DFT results

1. Ti2Rh2ZnCu (C2/m): rMS-RPBEl (remark: doubtful: it includes the strain energy of another functional's geometry) formation energy referenced to the Cmcm phases of TiRhZn and TiRhCu -6.420 meV atom⁻¹